Simulation summary

Q: What does DD-PBE0 on HSE06 geometries give for the N_O–Si_La complex in hexagonal La2O3 (charge -1, spin 1/2, on the O site with 4 La at a mean 2.39 Å, about C1 symmetry, nucleus: La with 7 O at 2.33 to 2.85 Å, 3.76 Å from the atom with the most spin) (remark: this charge is never the stable one; the cell is far too small for this state; the isotropic part lacks core polarization)?
A: The isotropic ¹³⁹La hyperfine coupling a is 57.7 MHz and the axial ¹³⁹La hyperfine coupling b (A∥ = a + 2b) is 5.75 MHz.

Task: estimate the r²SCAN on HSE06 geometries result for the C_O–La_Al complex in corundum (Al2O3) (charge -1, spin 1/2, about C1 symmetry, nucleus: La with 7 O at 2.15 to 3.03 Å and 1 C at 2.32 Å, part of the defect, 2.32 Å from the atom with the most spin) (remark: the isotropic part lacks core polarization).
Answer: isotropic ¹³⁹La hyperfine coupling a 603 MHz and axial ¹³⁹La hyperfine coupling b (A∥ = a + 2b) 60.6 MHz

Q: What does HSE06 give for the La_Hf–Mg_Hf complex in polar orthorhombic HfO2 [Pca21, no. 29] (charge 0, spin 1/2, about C1 symmetry, nucleus: La with 8 O at 2.19 to 2.99 Å, part of the defect, 4.04 Å from the atom with the most spin) (remark: the electron may be partly the host's own; the isotropic part lacks core polarization)?
A: The isotropic ¹³⁹La hyperfine coupling a is 0.48 MHz and the axial ¹³⁹La hyperfine coupling b (A∥ = a + 2b) is 1.21 MHz.

Task: estimate the r²SCAN on HSE06 geometries result for La on Zr's site next to W on Hf's site in HfZrO4 [Pc] (polar orthorhombic phase, Hf and Zr in alternate (001) planes, charge 0, spin 1/2, about C1 symmetry, nucleus: La with 8 O at 2.29 to 2.89 Å, part of the defect, 3.74 Å from the atom with the most spin) (remark: hardly checked against measurements for such a metal; the isotropic part lacks core polarization).
Answer: isotropic ¹³⁹La hyperfine coupling a -1.04 MHz and axial ¹³⁹La hyperfine coupling b (A∥ = a + 2b) 0.51 MHz